Computed values

| Formula | Case | Method | Remark | Minimax barrier for long-range diffusion starting at the lowest-energy site, charge state +1 [eV] |
|---|---|---|---|---|
| H interstitial in amorphous InGaZnO₄ (cooling rate 3 K/ps) | independent structural model 4 with 168 atoms | DFT (r2SCAN) | a learned potential made the glass; the activation energy is too high, to judge by measurements | 1.23 |